{"formula": "clean 2×1-reconstructed Si(001) surface", "case": "gain peak (mostly the antisymmetric N-H stretch of NH2 bonded to Si) in the infrared difference spectrum (after less before, reacting groups only, field normal to the surface, 20 cm-1 line width) of the step NH3(g) → NH2* + H* (at the two atoms of one dimer (bare Si and bare Si)), 2.4 nm² cell", "xc": "r2SCAN+rVV10", "remark": "not checked against measurements; this method's intensities are noisy on Si and Ge, and weak ones by twofold or more; the product may have lower forms", "infrared intensity gained (per cell, as that of one line of the same height) [km/mol]": 1.3}
{"formula": "clean Si0.75Ge0.25(001)-2×1", "case": "gain peak (mostly the Si-H stretch of SiH bonded to Ge and two Si) in the infrared difference spectrum (after less before, reacting groups only, field normal to the surface, 20 cm-1 line width) of the step SiH4(g) → SiH3* + H* (at the two atoms of one dimer (bare Si and bare Si)), 2.4 nm² cell", "xc": "r2SCAN+rVV10", "remark": "not checked against measurements; this method's intensities are noisy on Si and Ge, and weak ones by twofold or more; the product may have lower forms", "infrared intensity gained (per cell, as that of one line of the same height) [km/mol]": 11}
{"formula": "amorphous SiO₂ slab bearing 4.1 OH per square nanometer of surface", "case": "gain peak (mostly the antisymmetric C-H stretch of CH3 bonded to O; the higher in wavenumber of 2 such) in the infrared difference spectrum (after less before, reacting groups only, field normal to the surface, 20 cm-1 line width) of the step O-H* + SiPh(OMe)3 → O-SiPh(OMe)2* + MeOH, 1.5 nm² cell", "xc": "r2SCAN+rVV10", "remark": "not checked against measurements; one small patch, and a learned potential made the glass; the product may have lower forms", "infrared intensity gained (per cell, as that of one line of the same height) [km/mol]": 20}
{"formula": "hydroxylated m-HfO₂(-111) (2.3 terminal OH and 2.3 μ-OH per nm²)", "case": "gain peak (mostly the O-H stretch of weakly hydrogen-bonded OH bonded to two Hf) in the infrared difference spectrum (after less before, reacting groups only, field normal to the surface, 20 cm-1 line width) of the step OH* + aniline → NHPh* + H2O, 1.3 nm² cell", "xc": "r2SCAN+rVV10", "remark": "not checked against measurements; the product may have lower forms", "infrared intensity gained (per cell, as that of one line of the same height) [km/mol]": 28}